First-principles data

The Al recoil in AlSb (space group F-43m, #216) (PKA coordinated by 4 Sb, 144-atom supercell, 0 K, recoil direction [-1 -0.72 0.65], 11° from the direction to a bonded neighbor, impact parameter 0.5 Å with the Sb atom 2.6 Å ahead) was studied in r²SCAN molecular dynamics (remark: not checked against measurements; from the kinematics of one head-on collision with a free atom), where its minimum H ion energy to give the threshold recoil (for any lasting damage) equals 130 eV, its minimum He ion energy to give the threshold recoil (for any lasting damage) equals 40.0 eV, its minimum B ion energy to give the threshold recoil (for any lasting damage) equals 22.0 eV, its minimum F ion energy to give the threshold recoil (for any lasting damage) equals 18.6 eV, its minimum Ar ion energy to give the threshold recoil (for any lasting damage) equals 18.7 eV and its minimum As ion energy to give the threshold recoil (for any lasting damage) equals 23.1 eV. Within r²SCAN molecular dynamics, a recoiling P atom in GaP (space group F-43m) (bonded to 4 Ga, 144-atom cell at 0 K, kicked about 3° off [-1-1-1], 3° from pointing at a bonded neighbour, on a line that passes 0.1 Å from the Ga atom 2.4 Å ahead) (remark: not checked against measurements; the pseudopotentials are a few % off in the closest collision; from the kinematics of one head-on collision with a free atom) is found to have a minimum H ion energy to give the threshold recoil (for any lasting damage) of 112 eV, a minimum He ion energy to give the threshold recoil (for any lasting damage) of 33.8 eV, a minimum B ion energy to give the threshold recoil (for any lasting damage) of 17.9 eV, a minimum F ion energy to give the threshold recoil (for any lasting damage) of 14.5 eV, a minimum Ar ion energy to give the threshold recoil (for any lasting damage) of 13.9 eV and a minimum As ion energy to give the threshold recoil (for any lasting damage) of 16.6 eV. The Ga recoil in GaSb (space group F-43m, #216) (PKA bonded to 4 Sb, 144-atom supercell, T = 0 K, recoil about 3° off [111] and 3° from the direction to a bonded neighbor, impact parameter 0.1 Å with the Sb atom 2.6 Å ahead) was studied in r²SCAN molecular dynamics (remark: not checked against measurements; the pseudopotentials are a few % off in the closest collision; from the kinematics of one head-on collision with a free atom), where its minimum H ion energy to give the threshold recoil (for any lasting damage) equals 244 eV, its minimum He ion energy to give the threshold recoil (for any lasting damage) equals 66.7 eV, its minimum B ion energy to give the threshold recoil (for any lasting damage) equals 29.5 eV, its minimum F ion energy to give the threshold recoil (for any lasting damage) equals 20.4 eV, its minimum Ar ion energy to give the threshold recoil (for any lasting damage) equals 14.8 eV and its minimum As ion energy to give the threshold recoil (for any lasting damage) equals 13.7 eV. A recoiling N atom in GaN (space group P63mc) (wurtzite structure, bonded to 4 Ga, 192-atom cell at 0 K, kicked about 3° off the line of one of its bonds, towards that neighbour, 3° from pointing at a bonded neighbour, 71° from the c axis, on a line that passes 0.1 Å from the Ga atom 1.9 Å ahead) was studied in r²SCAN molecular dynamics (remark: not checked against measurements; from the kinematics of one head-on collision with a free atom), where its minimum H ion energy to give the threshold recoil (for any lasting damage) equals 113 eV, its minimum He ion energy to give the threshold recoil (for any lasting damage) equals 41.1 eV, its minimum B ion energy to give the threshold recoil (for any lasting damage) equals 28.9 eV, its minimum F ion energy to give the threshold recoil (for any lasting damage) equals 29.1 eV, its minimum Ar ion energy to give the threshold recoil (for any lasting damage) equals 36.9 eV and its minimum As ion energy to give the threshold recoil (for any lasting damage) equals 53.5 eV.